Computed values

## Na2Ni3O5 [C2/m]
r2SCAN+U results
E_f: -1.29 eV/atom

## triclinic U3Pb8Te5O32 [P-1, triclinic]
HSE06 results
E_f: -1.64 eV/atom

## hexagonal ZrGdB4 [P6/mmm, hexagonal]
r2SCAN results
E_f: -0.80 eV/atom

## tetragonal HfMg2Sc2 [I4/mmm, tetragonal]
r2SCAN results
E_f: -0.03 eV/atom

## cubic InTm3C [Pm-3m, cubic]
r2SCAN results
E_f: -0.74 eV/atom

## zinc-blende CdSe
r2SCAN+rVV10 results
E_f: -0.73 eV/atom
expt.: CdSe (P63mc): formation enthalpy = -145.62 kJ/mol

## Li3Ho5S8 [R-3m]
r2SCAN results
E_f: -2.18 eV/atom

## orthorhombic NiMnP [Pnma, orthorhombic]
r2SCAN results
E_f: -0.64 eV/atom

## tetragonal TiY4N5 [I4/mmm, tetragonal]
r2SCAN results
E_f: -1.84 eV/atom

## tetragonal SnSc2O2 [I4/mmm, tetragonal]
r2SCAN+rVV10 results
E_f: -2.73 eV/atom

## orthorhombic SnV3 [Cmcm, orthorhombic]
r2SCAN results
E_f: -0.10 eV/atom
expt.: SnV3 (cubic, Pm-3n): formation enthalpy = -66.9 kJ/mol (298 K)

## tetragonal Ru2Sr3O7
r2SCAN results
E_f: -2.24 eV/atom

## cubic Ga3Co4Ge [Im-3m, cubic]
r2SCAN results
E_f: -0.12 eV/atom

## orthorhombic Pd4Sr3As4 [Immm, orthorhombic]
r2SCAN results
E_f: -0.98 eV/atom

## luzonite Ga3AlAs4 [P-43m]
r2SCAN+rVV10 results
E_f: -0.48 eV/atom

## La2GeP [Cmcm]
r2SCAN results
E_f: -1.38 eV/atom